According to DD-r²SCAN, the complex formed by S replacing O and Mg replacing Ga in monoclinic Ga2O3 (most stable configuration of each charge state) (remark: the pair may not be bound; not checked against measurements) has an Ω_rel for q = -1 with E_F at the valence-band maximum of 13.7 Å^3, a V_rel (q = -1, E_F = CBM) of 6.5 Å^3, a change in formation energy per unit tensile biaxial strain in the (001) plane for charge state -1 with the Fermi level at the valence band maximum of -163 meV/% and a formation energy strain slope, uniaxial tension ∥ [100], q = -1, E_F − E_VBM = 0 of -12 meV/%.